We ran HSE on a La dopant on a Zr site paired with a Ta dopant on a Zr site (La_Zr–Ta_Zr) in monoclinic ZrO2 (P21/c) (charge state +1, total spin 1/2, approximate point group C1) (remark: a lower, rearranged state exists) and found that its spin population summed over all La atoms is 0.02 electrons, its spin population summed over all O atoms is 1.02 electrons, its spin population summed over all Ta atoms is -0.02 electrons and its spin population summed over all Zr atoms is -0.02 electrons.